At the PBEsol ΔSCF on r²SCAN+rVV10 geometries level, a surface Hf atom (bonded to 5 O and N, and to O of the adsorbate; 1.1 Å below the adsorbate-free surface's top heavy atom) beside intact adsorbed hexafluoroacetylacetone (enol) on aminated monoclinic HfO2(001), with 3.8 bridging NH2 and 3.8 bridging OH per nm² (coverage 0.95 per nm²) (remark: its lab check passed, but had no case like this; the surface is metastable, as it has a lower form; at best metastable, as a reacted form is lower; a bond of the surface opens; less sure for a transition metal in a compound) shows a core-level Hf 4f7/2 binding-energy shift (relative to the substrate's own line) of -0.11 eV.